MnNi4 (I4/m) by DFT-r2SCAN -> net moment 1.29 μB/atom; vs experiment: Ni0.8Mn0.2 (alloy): saturation moment per atom 0.43 μB (96 K, at elevated temperature, not extrapolated to 0 K, magnetization)
Na3BeAlSi2O8 (P21212) by DFT-r2SCAN -> net moment 0.00 μB/atom
LiTb3Al2 (P-3m1) by DFT-r2SCAN (remark: 4f moments left out) -> net moment 0.00 μB/atom
La3Ge2Si2 (C2/m) by DFT-r2SCAN -> net moment 0.00 μB/atom
YAsS (P4/nmm) by r2SCAN+rVV10 -> net moment 0.00 μB/atom
C16H15N3 (P-1) by r2SCAN+D4 -> net moment 0.00 μB/atom
KIn4 (I4/mmm) by DFT-r2SCAN -> net moment 0.00 μB/atom
SrMnP2O7 (P21/c) by r2SCAN+U -> net moment 0.00 μB/atom
ErCo3Ga2 (P6/mmm) by DFT-r2SCAN (remark: 4f moments left out) -> net moment 0.00 μB/atom
Pb6S5 (C2/m) by rev-vdW-DF2 -> net moment 0.00 μB/atom
CaCuP (P63/mmc) by DFT-r2SCAN -> net moment 0.00 μB/atom
RbInTe (Cmcm) by DFT-r2SCAN -> net moment 0.00 μB/atom